stannite Cu2ZnSiTe4 (space group I-42m, No. 121) / r²SCAN+rVV10 and r²SCAN (remark: signs depend on the cell's orientation) / piezoelectric charge constant (d14): 1.6 pC/N / piezoelectric charge constant (d36): 2.6 pC/N
CaBiCr2O8 (space group F222, No. 22) / r²SCAN+U (remark: has imaginary modes; may be too low, without LO-TO splitting) / ω_max: 950 cm-1